Calculated properties

HNMe2 adsorbed on bare RuAl(110) (not dissociated, surface concentration 1.00E14 cm-2) was studied in vdW-DF2 (remark: the same calculation in r2SCAN+rVV10 missed its lab check), where its E_ads (negative for stable adsorption) equals -0.94 eV. The reaction [C2H3O2]* + Ta(NMe2)5 → NMe2* + [C2H3O2]Ta(NMe2)4 (Ta(NMe2)5 = pentakis(dimethylamido)tantalum) at a full inhibitor layer of acetic acid (bound by AcOH + OH* → C2H3O2* + H2O; 3.4 per nm²), less one molecule per cell, on OH-terminated amorphous SiO2 (4.1 OH nm⁻²) (supercell area of 1.45 nm²) was studied in rev-vdW-DF2//r²SCAN+rVV10 (remark: not checked against measurements; one patch of a glass that a learned potential made; the separated products may be too high; the slab has a lower form), where its reaction energy from the separated reactants to the separated products equals -0.37 eV. Ru impurity in TaC (No. 225) (chemical potentials bounded by the elemental phases or spontaneous vacancy formation, competing compounds not considered) was studied in DFT-r2SCAN (remark: not checked against measurements), where its equilibrium activation energy for diffusion by the interstitial mechanism, relative to its most stable site (Ta-rich limit) equals 7.76 eV and its equilibrium activation energy for diffusion by the interstitial mechanism, relative to its most stable site (C-rich limit) equals 8.39 eV. Within LDA on r²SCAN+rVV10 geometries, an unsupported (100) nanosheet comprising 8 cationic layers of t-HfO2 (P42/nmc) (indices for (a, b, c) = (3.6, 3.6, 5.2) Å, 1 HF(ads) per 37 Å² on each side) (remark: not checked against measurements; it may have no barrier to the lower form; rough, as the bare film leaves this phase; only metastable) is found to have an adsorption energy per HF relative to the bare film (negative if favorable) of -2.181 eV.